{"formula": "Cu9Sc2Ca", "sg": "R-3m", "xc": "DFT (r2SCAN)", "mean Bader charge (Ca) [e]": 1.38, "mean Bader charge (Sc) [e]": 1.52, "mean Bader charge (Cu) [e]": -0.49}
{"formula": "WTaSi4", "sg": "C2/m", "xc": "DFT (r2SCAN)", "mean Bader charge (Ta) [e]": 0.94, "mean Bader charge (W) [e]": 0.14, "mean Bader charge (Si) [e]": -0.27}